Calculated properties

Task: estimate the r²SCAN+rVV10 result for a free-standing (010) film of 12 cation layers cut from β (C2/m) Ga2O3 (indexed on a 12.2 × 3.0 × 5.8 Å cell, bare) (remark: not checked against measurements).
Answer: mean bond length of O bound to 2 cations (at the surface) 1.83 Å, mean Bader charge of O bound to 2 cations (at the surface) -1.19 e, mean bond length of O bound to 3 cations (at the surface) 1.94 Å and mean Bader charge of O bound to 3 cations (at the surface) -1.27 e